Computed values

Compound	Space group	Method	Remark	ΔH_f [eV atom⁻¹]	observed
CsAgC2	P4/mmm	rMS-RPBEl	-	0.28	-
Fe2CoGa	F-43m	revTPSS	-	-0.21	-
In4Ga3N3As4	R3m	r2SCAN meta-GGA	-	-0.09	-
W2IrPt	Cmmm	DFT-LDA	-	-0.27	-
GaSb4P2As3	I-4m2	r2SCAN+rVV10	-	0.22	-
InAl5P6	P3m1	LAK	doubtful: it includes the strain energy of another functional's geometry	-0.68	-
Rb2NaTlI4	P2/m	SevenNet-0+D3(BJ) (machine-learned potential)	-	-1.49	-
TlNaS	P4/nmm	PET-OMAD-S+D3(BJ) (machine-learned potential)	-	-0.72	-
Ge3C5	P1	r2SCAN meta-GGA	-	0.76	-
ordered Hg0.75Mg0.25Se0.25Te0.75	Pmm2	GGA-PBEsol	-	-0.31	-
WCo	P4/mmm	r2SCAN meta-GGA	-	0.19	-
Cs2AuInH6	Cm	r2SCAN meta-GGA	-	-0.20	-
AlAsO4	I41/amd	DFT-LDA	doubtful: it includes the strain energy of another functional's geometry	-2.15	AlAsO4 (P3121): formation enthalpy = -1431.1 kJ/mol (298.15 K)
ZrCdGa2	P4/mmm	r2SCAN meta-GGA	-	-0.42	-
InGa4N3As2	R3m	r2SCAN meta-GGA	-	-0.18	-
ZrHf3CN3	Amm2	PET-OMAD-S (machine-learned potential)	-	-1.76	-